Calculated properties

crystal & symmetry & system & theory & result \\
\hline
tetragonal Ge2 W1 & I4/mmm & - & PBE+D3(BJ) & formation energy -0.03 eV atom⁻¹ \\
cubic Al3 N4 Sc1 & Pm-3m & +3% [110] uniaxial strain & GW (G0W0 from PBE) & computed minimum direct energy gap 3.277 eV \\